First-principles data

Formula; Space group; Case; Method; Remark; Result
tetragonal LaC2; -; (001) surface, thickness t = 16.3 Å; PBE+D3(BJ); -; density of states within about 0.2 eV of the Fermi level 0.374 states/eV per atom
ε-FeSi-type NiSi; -; (001) surface, thickness t = 11.2 Å; PBEsol; -; density of states within about 0.2 eV of the Fermi level 0.343 states/eV per atom
hexagonal PtAu; P-6m2; -; LDA; -; "density of states within about 0.2 eV of the Fermi level 0.493 states/eV per atom; mean Fermi velocity 7.352 10⁵ m/s"
tetragonal FeSe; P4/nmm; isolated sheet, 1L nanosheet; PBE; doubtful; density of states within about 0.2 eV of the Fermi level 0.727 states/eV per atom
orthorhombic PdSi; -; (010) surface, thickness t = 5.2 Å; revPBE; -; density of states within about 0.2 eV of the Fermi level 0.406 states/eV per atom
monoclinic Ta3Ge5Si; C2; (001) surface, thickness t = 20.3 Å; PBEsol; -; density of states within about 0.2 eV of the Fermi level 0.478 states/eV per atom
Pt2Si3; P63/mmc; (0001) surface, 12.0 Å film; rSCAN; -; density of states within about 0.2 eV of the Fermi level 0.286 states/eV per atom
hexagonal WP; P-6m2; (11-20) surface, thickness t = 11.2 Å; PBEsol; -; density of states within about 0.2 eV of the Fermi level 0.549 states/eV per atom
trigonal MnTiAsSb; P3m1; (11-20) surface, thickness t = 3.7 Å; PBE; -; "density of states within about 0.2 eV of the Fermi level 0.486 states/eV per atom; spin polarisation near the Fermi level -13.32 %; largest spin moment on one atom 3.605 μB"
orthorhombic HfTa2Si6; C222; (001) surface, thickness t = 19.9 Å; r2SCAN; -; density of states within about 0.2 eV of the Fermi level 0.381 states/eV per atom
FeB-type YNi; Pnma; (001) surface, thickness t = 8.1 Å; PBEsol; -; density of states within about 0.2 eV of the Fermi level 0.728 states/eV per atom
orthorhombic Pt2SnSi; Pmn21; (100) surface, thickness t = 7.2 Å; r2SCAN; doubtful; density of states within about 0.2 eV of the Fermi level 0.350 states/eV per atom
rhombohedral IrCu; R-3m; (11-20) surface, thickness t = 5.3 Å; r2SCAN; -; density of states within about 0.2 eV of the Fermi level 1.100 states/eV per atom
WMoSi4; -; slab cut parallel to the (100) plane, ~8 Å thick ({001} of the parent tetragonal lattice), outermost Si replaced by As; RPBE; -; density of states within about 0.2 eV of the Fermi level 0.745 states/eV per atom
WGeSi; I4mm; -; LDA; -; "density of states within about 0.2 eV of the Fermi level 0.169 states/eV per atom; mean Fermi velocity 4.937 10⁵ m/s"
hcp Pt; P63/mmc; -; RPBE; -; "density of states within about 0.2 eV of the Fermi level 1.971 states/eV per atom; mean Fermi velocity 3.595 10⁵ m/s"